Calculated properties

| Crystal | Space group | Method | Formation energy referenced to the I41/a phases of Ag2HgO4 and Au2HgO4 [meV/atom] |
|---|---|---|---|
| Ag3AuHg2O8 | P-1 | GGA-PBEsol | -3.571 |